Simulation summary

r2SCAN+rVV10 gives C2H6CsNO4S2 [P2_1/c] a nearest neighbours (C–H) of 1.09 Å, a nearest neighbours (O–S) of 1.45 Å, a nearest neighbours (N–S) of 1.60 Å and a nearest neighbours (Cs–O) of 2.98 Å.
r2SCAN meta-GGA predicts that Ca3Pd8Au [R3m] has a plasma frequency of 3.68 eV, a rms Fermi velocity of 3.98 ×10⁵ m/s, a resistivity times mean free path of 15.3 ×10⁻¹⁶ Ω m², a lowest plasma frequency of 3.33 eV, a highest plasma frequency of 3.84 eV and a resistivity times mean free path along best axis of 14.4 ×10⁻¹⁶ Ω m².
r2SCAN+rVV10 predicts that the potassium protactinium plutonium selenide K3Pa2PuSe6 [C2/m] has a mean Bader charge (K) of 0.79 e, a mean Bader charge (Pa) of 1.95 e, a mean Bader charge (Pu) of 1.54 e and a mean Bader charge (Se) of -1.30 e.
r2SCAN meta-GGA gives AgCrSe2 [R3m] an effective density of valence states at 300 K of 1.6e+20 per cm³, a distance to the next valence band of its spin of 0.00 eV and a distance to the valence top of the other spin of 0.11 eV.
r2SCAN+SOC predicts that the sodium strontium aluminum phosphide Na3Sr3AlP4 [P6_3mc] has a valence spin splitting of 0.00 meV and a conduction spin splitting of 0.00 meV.
r2SCAN meta-GGA gives B1 Eu2 I1 N2 [P2_1/m] an effective density of valence states at 300 K of 1.8e+21 per cm³, a distance to the next valence band of its spin of 0.00 eV and a distance to the valence top of the other spin of 2.94 eV.
r2SCAN+rVV10 predicts that the thallium erbium bromide Tl2ErBr5 [C2/c] has a distance to the next valence band of 0.00 eV.
r2SCAN meta-GGA gives the calcium ruthenium platinum silicide Ca2RuPt3Si4 [P-4m2] an interband ε2 (0.5 eV) of 32, an interband ε2 (0.75 eV) of 41, an interband ε2 (1 eV) of 33, an interband ε2 (1.25 eV) of 28, an interband ε2 (1.5 eV) of 26 and an interband ε2 (2 eV) of 20.
r2SCAN meta-GGA gives the silver indium chromium selenide AgInCr4Se8 [F-43m] a gap slope with pressure of -10.6 meV/GPa, a computed gap slope with log volume of 0.76 eV, a computed least direct gap slope with log volume of 1.05 eV, a log moment slope with log volume of 0.49 and a hydrostatic bulk modulus of 72.1 GPa.
r2SCAN meta-GGA predicts that CaPdZn2 [Pnma] has a field gradient Vzz (Ca) of 2.18 ×10²¹ V/m², a field gradient's asymmetry (Ca) of 0.88, a quadrupole coupling size (Ca) of 2.15 MHz, a highest NQR line (Ca) of 0.422 MHz, a field gradient Vzz (Pd) of 10.7 ×10²¹ V/m² and a field gradient's asymmetry (Pd) of 0.26.
r2SCAN+rVV10 predicts that ordered AuIn0.5Al0.5Te2 [I-4] has an electron density of states mass of 0.033 m_e, an effective density of conduction states at 300 K of 1.5e+17 per cm³, a distance to the next conduction band of 1.63 eV, a hole mass of 0.44 m_e, a hole density of states mass of 0.66 m_e and an effective density of valence states at 300 K of 1.3e+19 per cm³.
r2SCAN meta-GGA gives Ti6TaIn [R-3m] a unscreened plasma energy of free electrons of 2.46 eV, a least unscreened plasma energy over polarisations of 2.22 eV, a lowest plasmon of 17.26 eV, a sunlight absorbed by an opaque piece of 45 %, a daylight through a 10 nm film of 26 % and a width of hyperbolic range of 0.00 eV.
r2SCAN shifted to the HSE06 gap+SOC gives ordered Rb0.5K0.5MgBi [P4mm] a refractive index at 589 nm (across c) of 3.60 and a refractive index at 589 nm (along c) of 3.44.
r2SCAN meta-GGA predicts that Zr5TaSi4 [P4/m] (remark: metallic, and in good metals electrons carry most of the heat) has an electronic thermal conductivity by Wiedemann Franz at 300 K of 31 W/(m K), a bulk over shear modulus of 1.45, a longitudinal sound speed of 6.48 km/s, a transverse sound speed of 3.88 km/s, a mean sound speed of 4.30 km/s, a Debye temperature of 486 K and a minimum lattice thermal conductivity of 1.1 W/(m K).
r2SCAN+SOC gives CsICl3 [I4/mmm] a valence spin splitting of 0.00 meV, a valence spin splitting coefficient α of 0.00 eV Å, a conduction spin splitting of 0.00 meV and a conduction spin splitting coefficient α of 0.00 eV Å.
r2SCAN meta-GGA predicts that MnIr4Al3 [Pmmm] has an elastic constant (C44) of 88.9 GPa, an elastic constant (C55) of 148 GPa and an elastic constant (C66) of 150 GPa.